SrCd2Sb2 (P-3m1, #164) by r²SCAN+rVV10 => E_form of the lowest-energy stoichiometric antisite pair 2.25 eV
FeSn2 (Fddd) by r²SCAN => E_form of the lowest-energy stoichiometric antisite pair 1.89 eV
Zn2Sn2Sb3P (C2, #5) by r²SCAN+rVV10 => E_form of the lowest-energy stoichiometric antisite pair 0.55 eV
LaMgNi2Ge2 (P-3m1, #164) by r²SCAN => E_form of the lowest-energy stoichiometric antisite pair 1.11 eV
orthorhombic MgSnN2 by r²SCAN => E_form of the lowest-energy stoichiometric antisite pair 1.30 eV
SrSc2O (R-3m, #166) by r²SCAN => E_form of the lowest-energy stoichiometric antisite pair 0.27 eV
Sr2CdAs2 (Cmc21) by r²SCAN => E_form of the lowest-energy stoichiometric antisite pair 2.32 eV
CaCu2Si2 (I4/mmm, #139) by r²SCAN => E_form of the lowest-energy stoichiometric antisite pair 1.07 eV